Calculated properties

compound & case & method & remark & result \\
\hline
amorphous oxide of In and Ga in the atomic ratio 1:5 & Ga atom (bonded to 4 O; 3.53 Å from the defect) at an O vacancy holding one H (charge +1; as H on metal; the missing O was bonded to 3 Ga; nearest metals Ga at 1.5 Å, Ga at 1.9 Å, Ga at 3.4 Å, Ga at 3.6 Å and Ga at 3.6 Å) & HSE06 on r²SCAN geometries & such values missed their lab check; a learned potential made the glass; includes a lasting rearrangement of the glass & quadrupole coupling C_Q of ⁷¹Ga -24.5 MHz \\
amorphous Ga-Zn oxide (Ga:Zn = 5:1) & Ga atom (bonded to 5 O; 3.25 Å from the defect) at an O vacancy holding two H (charge +2; as one H on metal and a hydroxyl; the missing O was bonded to 3 Ga; nearest metals Ga at 1.8 Å, Ga at 2.0 Å, Ga at 2.2 Å, Ga at 3.1 Å and Zn at 3.6 Å) & HSE06 on r²SCAN geometries & such values missed their lab check; a learned potential made the glass & quadrupole coupling C_Q of ⁷¹Ga 8.4 MHz \\
amorphous oxide of Ga and Zn in the atomic ratio 2:1 & Ga atom (bonded to 5 O at 1.91 to 1.97 Å), defect-free, quenched sample 4 & r²SCAN with semicore states & such values missed their lab check; a learned potential made the glass; the sign means little, as η is near 1 & quadrupole coupling C_Q of ⁷¹Ga -13.7 MHz \\
amorphous In-Ga-Zn-O (In:Ga:Zn = 2:3:1) & Ga atom (bonded to 4 O; 2.62 Å from the defect) at interstitial H (charge +1; as a hydroxyl; nearest metals Ga at 2.5 Å, Ga at 2.6 Å, Ga at 2.6 Å, Zn at 2.7 Å and In at 2.8 Å) & r²SCAN & such values missed their lab check; a learned potential made the glass & quadrupole coupling C_Q of ⁷¹Ga -13.7 MHz; field-gradient asymmetry η 0.12 \\
amorphous In-Ga-Zn-O (In:Ga:Zn = 1:4:1) & Ga atom (bonded to 4 O; 2.43 Å from the defect) at an O vacancy (charge 0; the missing O was bonded to 3 Ga; nearest metals Ga at 1.4 Å, Ga at 1.7 Å, Ga at 2.4 Å, Ga at 3.5 Å and In at 3.6 Å) & r²SCAN & such values missed their lab check; a learned potential made the glass & quadrupole coupling C_Q of ⁷¹Ga 26.3 MHz; field-gradient asymmetry η 0.47 \\
a-Ga$_2$O$_3$ & Ga atom (neighbours O at 1.82, 1.88 and 1.89 Å; H at 1.54 Å; nearest metal Ga at 2.89 Å; 1.54 Å from the defect) at interstitial H (charge -1; as H on metal; nearest metals Ga at 1.5 Å, Ga at 2.5 Å, Ga at 2.8 Å, Ga at 3.0 Å and Ga at 3.2 Å) & r²SCAN & such values missed their lab check; a learned potential made the glass; usually not the lowest form at this charge; includes a lasting rearrangement of the glass & quadrupole coupling C_Q of ⁷¹Ga -26.8 MHz; field-gradient asymmetry η 0.33 \\
amorphous oxide of In and Ga in the atomic ratio 2:1 & Ga atom (bonded to 4 O; 3.24 Å from the defect) at interstitial H (charge +1; as a hydroxyl; nearest metals In at 2.3 Å, In at 2.6 Å, In at 2.7 Å, In at 2.7 Å and Ga at 3.0 Å) & LAK on r²SCAN geometries & such values missed their lab check; a learned potential made the glass; the sign means little, as η is near 1 & quadrupole coupling C_Q of ⁷¹Ga 14.9 MHz \\
amorphous In-Ga-Zn-O (In:Ga:Zn = 1:3:2) & Ga atom (bonded to 4 O; 3.06 Å from the defect) at interstitial H (charge -1; as H on metal; nearest metals Zn at 1.8 Å, In at 2.0 Å, Zn at 2.0 Å, Ga at 3.1 Å and Zn at 3.6 Å) & LAK on r²SCAN geometries & such values missed their lab check; a learned potential made the glass; usually not the lowest form at this charge; includes a lasting rearrangement of the glass; the sign means little, as η is near 1 & quadrupole coupling C_Q of ⁷¹Ga 8.2 MHz \\
amorphous oxide of In and Ga in the atomic ratio 1:1 & Ga atom (bonded to 4 O; 3.03 Å from the defect) at an O vacancy with one H 2.6 Å away (charge -1; as H on metal; the missing O was bonded to 2 In and 1 Ga; the metals nearest to the vacant site are Ga at 1.6 Å, In at 1.9 Å, In at 2.0 Å, Ga at 3.6 Å and In at 3.7 Å) & HSE06 on r²SCAN geometries & such values missed their lab check; a learned potential made the glass; metals trap two of the electrons, and in HSE06 such forms are almost never as stable as charge +1 & quadrupole coupling C_Q of ⁷¹Ga -8.4 MHz \\
underdense amorphous InGaZnO$_4$ of density 5.53 g/cm³ & Ga atom (neighbours O at 1.80, 1.82 and 1.86 Å; H at 1.69 Å; nearest metal Ga at 3.15 Å; 1.69 Å from the defect) at an O vacancy with one H 3.2 Å away (charge -1; as H on metal; the missing O was bonded to 3 In and 1 Ga; the metals nearest to the vacant site are Zn at 1.4 Å, In at 1.8 Å, In at 2.3 Å, Ga at 3.0 Å and Ga at 3.5 Å) & HSE06 on r²SCAN geometries & such values missed their lab check; a learned potential made the glass; metals trap two of the electrons, and in HSE06 such forms are almost never as stable as charge +1; includes a lasting rearrangement of the glass & quadrupole coupling C_Q of ⁷¹Ga -21.5 MHz; field-gradient asymmetry η 0.78 \\
amorphous In-Ga-Zn-O (In:Ga:Zn = 1:3:6) & Ga atom (with a share of the trapped electrons; neighbours O at 1.89, 1.92 and 1.93 Å; nearest metal Zn at 2.37 Å; 3.08 Å from the defect) at an O vacancy holding one H (charge -1; as H on metal; the missing O was bonded to 2 Ga and 2 Zn; nearest metals Zn at 1.8 Å, Zn at 2.2 Å, Ga at 2.7 Å, Ga at 3.1 Å and Ga at 3.4 Å) & r²SCAN & such values missed their lab check; a learned potential made the glass; it may ionize in a larger cell; metals trap two of the electrons, and in HSE06 such forms are almost never as stable as charge +1 & quadrupole coupling C_Q of ⁷¹Ga -21.3 MHz; field-gradient asymmetry η 0.38 \\
amorphous oxide of Ga and Zn in the atomic ratio 1:1 & Ga atom (bonded to 4 O at 1.83 to 1.96 Å), defect-free, quenched sample 5 & LAK on r²SCAN geometries & such values missed their lab check; a learned potential made the glass & quadrupole coupling C_Q of ⁷¹Ga -21.2 MHz \\